Compound	Space group	System	Method	Result
CuPt-type GaAs0.5Sb0.5(11-20) slab	-	4.2 Å thick	PBEsol	E_surf 0.48 J/m²
ordered Hf0.5Zr0.5O2	Pc	N_O (site 2 of 4), 12.5% N substitution	mBJ	total magnetic moment per cell 1 Bohr magnetons; maximum spin magnetic moment on a single atom 0.555 Bohr magnetons